Computed values

* rhombohedral TiNb3O6(10-11)/B3 AlSb(110) interface: r²SCAN+rVV10 interfacial work of separation 1.29 J/m^2, shortest nearest-neighbour distance across the interface 1.79 angstrom, interfacial dipole energy -0.823 eV
* CsCl-type PrMg(100)/cubic TaN(100) interface: r²SCAN+rVV10 interfacial work of separation 1.93 J/m^2, shortest nearest-neighbour distance across the interface 2.52 angstrom, Φ(PrMg) − Φ(TaN) -0.517 eV
* Mo(110) on MoC(10−11) (tungsten carbide structure): r²SCAN+rVV10 interfacial work of separation 4.62 J/m^2, effective work of adhesion min(W_sep, 2γ_metal) 4.62 J/m^2, equilibrium wetting angle θeq 68.2 degrees, interfacial distance 2.12 angstrom
* P6/mmm TaB2(0001) on Fm-3m K2SiF6(111): r²SCAN+rVV10 (remark: this method failed a lab check: work of separation) interfacial work of separation 0.280 J/m^2
* orthorhombic BaPd(010)/rhombohedral perovskite LaCuO3(11-20) interface: r²SCAN+rVV10 interfacial work of separation 2.36 J/m^2, shortest nearest-neighbour distance across the interface 2.05 angstrom, Φ(BaPd) − Φ(LaCuO3) -3.85 eV
* Li(110)/BaO-ended BaZrO3(001) (cubic perovskite structure) interface: r²SCAN+rVV10 (remark: this method failed a lab check: a work of adhesion's change between two substrates) interfacial work of separation 0.770 J/m^2, effective work of adhesion min(W_sep, 2γ_metal) 0.775 J/m^2, equilibrium wetting angle θeq 65.6 degrees
* tetragonal ThOSe(001)/orthorhombic Li2PdO2(001) interface: r²SCAN+rVV10 interfacial work of separation 0.353 J/m^2, shortest nearest-neighbour distance across the interface 2.87 angstrom, interfacial dipole energy 0.659 eV
* rhombohedral RbErO2(0001)/tetragonal BaTiO3(100) interface, fit 2: r²SCAN+rVV10 interfacial work of separation 0.435 J/m^2, shortest nearest-neighbour distance across the interface 3.08 angstrom, interfacial dipole energy -2.87 eV
* I41/amd BaCu2O2(100) on F-43m AlAs(110): r²SCAN+rVV10 interfacial work of separation 0.915 J/m^2, shortest nearest-neighbour distance across the interface 1.78 angstrom, interfacial dipole energy -1.42 eV
* P63/mmc Ti(0001) on Pm-3m Ti3AlC(111): r²SCAN+rVV10 interfacial work of separation 5.66 J/m^2, shortest nearest-neighbour distance across the interface 2.09 angstrom, Φ(Ti) − Φ(Ti3AlC) -0.757 eV
* cubic MgSe2(110)/t-ZrO2(100) interface: r²SCAN+rVV10 interfacial work of separation 1.04 J/m^2, shortest nearest-neighbour distance across the interface 1.98 angstrom, interfacial dipole energy 1.67 eV
* cubic Fe(100)/tetragonal BaTiO3(100) interface: r²SCAN+rVV10 (remark: this method failed a lab check: work of separation) interfacial work of separation 2.89 J/m^2
* tetragonal MgF2(100)/t-HfO2(100) interface, fit 2: r²SCAN+rVV10 interfacial work of separation 1.01 J/m^2, shortest nearest-neighbour distance across the interface 1.92 angstrom, interfacial dipole energy 0.983 eV
* B2 LiTl(100)/tetragonal WSi2(001) interface, fit 2: r²SCAN+rVV10 interfacial work of separation 1.80 J/m^2, shortest nearest-neighbour distance across the interface 2.43 angstrom, Φ(LiTl) − Φ(WSi2) -1.67 eV
* bct In(110)/cubic Li2Te(111) interface: r²SCAN+rVV10 (remark: this method failed a lab check: work of separation) interfacial work of separation 0.378 J/m^2
* orthorhombic FeP2(010)/cubic PbSe(111) interface: r²SCAN+rVV10 interfacial work of separation 0.478 J/m^2, shortest nearest-neighbour distance across the interface 2.82 angstrom, interfacial dipole energy 1.22 eV
* hexagonal Mg(0001)/CaCu5-type YCo5(0001) interface: r²SCAN+rVV10 interfacial work of separation 2.92 J/m^2, shortest nearest-neighbour distance across the interface 2.60 angstrom, Φ(Mg) − Φ(YCo5) -0.618 eV
* tetragonal Zn3P2(001)/PuBr3-type DyCl3(001) interface: r²SCAN+rVV10 interfacial work of separation 0.146 J/m^2, shortest nearest-neighbour distance across the interface 2.64 angstrom, interfacial dipole energy 0.540 eV
* P4/mmm FePt(001) on Fm-3m Cu(100): r²SCAN+rVV10 interfacial work of separation 3.72 J/m^2, shortest nearest-neighbour distance across the interface 2.39 angstrom, Φ(FePt) − Φ(Cu) -0.222 eV
* Cr(110)/SiO2(0001) (quartz structure) interface: r²SCAN+rVV10 (remark: this method failed a lab check: a work of adhesion's change between two substrates) interfacial work of separation 0.280 J/m^2, effective work of adhesion min(W_sep, 2γ_metal) 0.283 J/m^2, equilibrium wetting angle θeq 155 degrees
* Fm-3m Cu(111) on R3m MoS2(0001): r²SCAN+rVV10 (remark: this method failed a lab check: work of separation) interfacial work of separation 0.852 J/m^2
* P4/mmm MnPt(101) on P63/mmc Ru(10-11), fit 2: r²SCAN+rVV10 interfacial work of separation 4.41 J/m^2, shortest nearest-neighbour distance across the interface 2.50 angstrom, Φ(MnPt) − Φ(Ru) -0.0523 eV
* Fm-3m ThSe(100) on P4/nmm BaHCl(001): r²SCAN+rVV10 (remark: this method failed a lab check: work of separation) interfacial work of separation 1.01 J/m^2
* R-3 MgPSe3(0001) on I4/mmm Ca4Sb2O(001): r²SCAN+rVV10 interfacial work of separation 0.298 J/m^2, shortest nearest-neighbour distance across the interface 3.49 angstrom, interfacial dipole energy 0.0935 eV